r2SCAN gives SrPt2B (strontium platinum boride) (space group P6_222, No. 180) a mean absorption cross section per unit volume of a small sphere in water at wavelengths from 700 to 1350 nm of 5.8 μm² per μm³ and a mean absorption cross section per unit volume of a small sphere in water at wavelengths from 400 to 700 nm of 18.9 μm² per μm³.
r2SCAN predicts that lithiated spinel TiLiO2 has a mean absorption cross section per unit volume of a small sphere in water at wavelengths from 700 to 1350 nm of 22.93 μm² per μm³ and a mean absorption cross section per unit volume of a small sphere in water at wavelengths from 400 to 700 nm of 15.5 μm² per μm³.